First-principles data

Formula	Space group	Case	Theory	Result	experiment
PbCdSe2	Pmc21	-	PET-OMAD-S (machine-learned potential)	average volume per atom 31.7 Å³/atom	-
Cd2MnI6	P-31m	-	LDA	computed band gap 1.24 eV	-
MgBeZnSe3	P3m1	+1.2% shear strain between [1-100] and [0001]	N12	average ε∞ 5.830; static refractive index n(0) averaged over directions 2.414	-
AgCuAl	Cc	-	PBEsol	lattice parameter a 8.041 Å; unit-cell edge length b 4.773 Å; lattice constant c 5.337 Å; calculated density 7.728 g/cm3; average nearest-neighbour interatomic distance 2.621 Å; angle between the a and c axes of the conventional cell 123.6 degrees	-
MgPb2SnSe4	C2/m	at 2 GPa	r2SCAN	average volume per atom 25.9 Å³/atom	-
tetragonal silicon disulfide	-	-	PET-OMAD-S+D3(BJ) (machine-learned potential)	enthalpy of formation -0.77 eV atom⁻¹	SiS2 (Ibam): formation enthalpy = -250.6 kJ/mol (298 K)
half-Heusler TiIrAs	-	at 2 GPa	HSE06	wavenumber of the lowest-lying optical phonon at the Brillouin zone centre (negative if imaginary) 215.7 cm-1	-
CdPtF6	R-3	-	SevenNet-l3i5 (machine-learned potential)	enthalpy of formation -1.73 eV atom⁻¹	-